First-principles data

Crystal	Symmetry	Theory	Remark	Highest optical phonon frequency at Γ [cm-1]
Fe$_6$Co$_5$Ni	P$\bar{3}$m1, no. 164	SevenNet-l3i5 (machine-learned potential)	without LO-TO splitting	320